Simulation summary

molybdenum aluminum gallium antimonide Mo3AlGa2Sb3 (Fmm2) by LDA (remark: doubtful: it includes the strain energy of another functional's geometry) => ΔH_mix relative to MoAlSb (I4mm) and MoGaSb (I4mm) 1.597 meV/atom